Computed values

At the DFT-r2SCAN level, a Ga atom (with a share of the trapped electrons; neighbours O at 1.86, 1.88 and 1.91 Å; nearest metal Ga at 2.43 Å; 3.22 Å from the defect) at an O vacancy holding one H (charge -1; as H on metal; the missing O was bonded to 3 Ga; nearest metals Ga at 1.9 Å, Ga at 2.0 Å, Ga at 2.6 Å, Ga at 3.2 Å and Ga at 3.4 Å) in indium gallium oxide (amorphous, 1 In per 5 Ga) (remark: not checked against measurements; a learned potential made the glass; metals trap two of the electrons, and in HSE06 such forms are almost never as stable as charge +1; without the cell's charged background, about 0.2 eV higher per unit of positive charge; with the core hole its sign may differ) shows an initial-state Ga 1s binding-energy shift (relative to its element's mean in the defect-free film) of -0.28 eV and an initial-state Ga 1s binding-energy shift (relative to the same atom without the defect) of -0.38 eV.
According to ωB97M-V//r2SCAN+rVV10, the reaction O-H* + Mo(NtBu)2(NMe2)2 → O-Mo(NtBu)2(NMe2)* + HNMe2 (Mo(NtBu)2(NMe2)2 = bis(tert-butylimido)bis(dimethylamido)molybdenum) at a full inhibitor layer of acetic acid (bound by AcOH + OH* → C2H3O2* + H2O; 3.4 per nm²), less one molecule per cell, on amorphous SiO2 with 4.1 OH/nm² (1.45 nm² of surface per supercell) (remark: not checked against measurements; one patch of a glass that a learned potential made; the separated products may be too high; the slab has a lower form) has a reaction energy (from the separated reactants to the separated products) of -0.98 eV.
At the rev-vdW-DF2 level, In substituting for one Mo atom in the outermost plane of stepped Mo(321) (remark: this method missed its lab check on pure metals) shows a substitution energy (In taken from gaseous InH3 minus 3/2 H2, Mo returned to solid Mo) of -3.48 eV and a segregation energy (from the like site 4.0 Å deep, negative if this site is favored) of -2.41 eV.
According to a mean-field microkinetic model on rev-vdW-DF2 (worse than guessing on published processes), thermal ALD of RhSi on Si-terminated MnP-type RhSi(011) (axes b < a < c) from Rh(acac)(CO)2, then SiCl4, then H2 (doses: 10 Pa for 2 s then 100 Pa for 10 s then 100 Pa for 10 s, with 5 s purges, acac: acetylacetonate) (remark: this model missed its lab check; growth from the precursor alone may be false; the precursor already loosens a ligand as it lands; the model has no sink for the precursor's carbon, so any that stays limits growth; no growth of RhSi, with solid C favoured; that may be false, as this functional puts deposition too far uphill; not yet steady) has a net Rh growth per cycle (100 °C) of 0.0060 atoms/nm² and a net Si growth per cycle (100 °C) of 0.00 atoms/nm².
According to LAK, orthorhombic Ru3Al2B2 (Cmmm) (r2SCAN-relaxed structure, c < a < b) has a ballistic conductance per area (across the (001) plane) of 0.574 ×10¹⁵ S/m², a ballistic conductance per area (across the (100) plane) of 0.550 ×10¹⁵ S/m², a ballistic conductance per area (across the (010) plane) of 0.339 ×10¹⁵ S/m², a ballistic conductance per area (across the (110) plane) of 0.543 ×10¹⁵ S/m², a ballistic conductance per area (across the (101) plane) of 0.551 ×10¹⁵ S/m² and a ballistic conductance per area (across the (011) plane) of 0.572 ×10¹⁵ S/m².
At the RPBE + transition-state theory with r2SCAN vibrations level, orthorhombic titanium disilicide (Fddd) (stoichiometric composition, axes labelled so that a < b < c) (remark: the same calculation in r2SCAN missed its lab check on diffusion in compounds; leaves out a mechanism that could be faster; a lower path may exist) shows a Arrhenius activation energy at 300 °C of the net-transport (not tracer) diffusivity of Si (along a) of 2.38 eV, a log10 of the net-transport (not tracer) diffusivity of Si in cm²/s at 100 °C (along a) of -33.4, a log10 of the net-transport (not tracer) diffusivity of Si in cm²/s at 300 °C (along a) of -22.2 and a log10 of the net-transport (not tracer) diffusivity of Si in cm²/s at 400 °C (along a) of -19.1.
According to r2SCAN+rVV10, La,Y-codoped polar orthorhombic (Pca2_1) ZrO2 with La on 6.25% and Y on 6.25% of the cation sites and compensating vacancies on 3.12% of the O sites (no applied stress, random alloy modelled by one Zr28La2Y2O62 SQS, single-domain, axis convention: 1 the longest axis, 3 parallel to P on the fluorite-referenced branch) (remark: not checked against measurements; the polar phase is strongly distorted; functionals disagree widely) has a piezoelectric constant e33 of -0.18 C/m².
According to unimolecular rate theory on r2SCAN-D4//PBE0-D3(BJ), gaseous SiBr2Cl2 (10 Pa in 100 Pa of N2) (remark: the same calculation in ωB97M-V missed its lab check on main-group rates) has a log10 of an upper bound on the total one-step unimolecular decomposition rate in s⁻¹ (100 °C) of -33.7, a log10 of an upper bound on the total one-step unimolecular decomposition rate in s⁻¹ (200 °C) of -23.4, a log10 of an upper bound on the total one-step unimolecular decomposition rate in s⁻¹ (300 °C) of -16.8 and a log10 of an upper bound on the total one-step unimolecular decomposition rate in s⁻¹ (400 °C) of -12.3.